Computed values

Hf$_2$N$_2$Se [Immm, no. 71] was studied in hybrid DFT (HSE06), where its computed direct gap E$_g$,dir equals 2.929 eV.